Computed values

1. tetragonal NbBe₈Sn₃Si₄As₁₆ (space group I4̄): r²SCAN (remark: the magnetic order is undecided) maximum local moment m_max 0.61 μB, net magnetization 0.02 T, E(lowest non-FM order) − E(FM) -2 meV per magnetic atom
2. monoclinic Mn₁₃Al₄Sb₂Si₂O₂₈ (space group C2/m): r²SCAN+U surface oxygen vacancy formation energy 5.74 eV